DFT results

InGaAlP3 (space group P3m1); HSE06@PBE; calculated bandgap 1.95 eV
GeSi5C2 (space group Pmm2), -0.5% biaxial strain in the (001) plane; PBE+D3; calculated bandgap 0.00 eV
SnSi2O6 (space group C222); HSE06; calculated bandgap 5.13 eV
Au3Bi3In2Sn (space group P3m1); LAK; calculated bandgap 0.00 eV
4H-ZnS (space group P6_3mc); HSE06@PBE; calculated bandgap 3.60 eV; vs observed: band gap = 3.85 eV (4H)
Pb2GeSi5 (space group Cmm2); LDA; calculated bandgap 0.00 eV
Hf3Ti2NbN6 (space group Amm2), +1.5% uniaxial strain along [100]; r2SCAN; calculated bandgap 0.00 eV
hawleyite (CdS), +3% uniaxial strain along [001], other dimensions held; B3LYP; calculated bandgap 2.27 eV; vs observed: unstrained CdS (cubic, F-43m): band gap = 2.5 eV (direct)
BaSr2Ti3O9 (space group P4/mmm); PBEsol; calculated bandgap 1.77 eV
GaNbC2 (space group P6_3mc); PBE; calculated bandgap 0.38 eV
In3GaSe3S (space group P3m1), +2% biaxial strain in the (0001) plane; HSE06; calculated bandgap 0.77 eV
NaCl-type HfC, -0.5% biaxial strain in the (110) plane; PBEsol; calculated bandgap 0.00 eV